Si3N4 (amorphous, 4.3 NH2 + 4.3 NH per nm²), surface N atom (bonded to 3 Si; 3.7 Å below the adsorbate-free surface's top heavy atom) beside intact adsorbed ZrCp(NMe2)3, surface coverage 0.86 nm⁻² / PBEsol ΔSCF on r²SCAN+rVV10 geometries (remark: its lab check passed, but had no case like this; one small patch, and a learned potential made the glass; the surface is metastable, as it has a lower form; partly dissociated, with a bond stretched by over 18%; a bond of the surface opens) / N 1s core-level binding energy (CLBE, from the surface's pre-adsorption vacuum level, aligned to one measured peak): 401.35 eV / binding energy offset of the nitrogen 1s photoemission peak from the substrate's own peak: 0.18 eV
(101) surface of α-cristobalite SiO2 with a single-silanol density of 4.9 nm⁻², N atom (in C16H41N4Nb; bonded to C and Nb) of reacted Nb(NtBu)(NEt2)3 (turned into C16H41N4Nb (with H2 from the slab, on O)), surface coverage 0.61 nm⁻² / PBEsol ΔSCF on r²SCAN+rVV10 geometries (remark: its lab check passed, but had no case like this; other products may be lower) / N 1s core-level binding energy (CLBE, from the surface's pre-adsorption vacuum level, aligned to one measured peak): 403.22 eV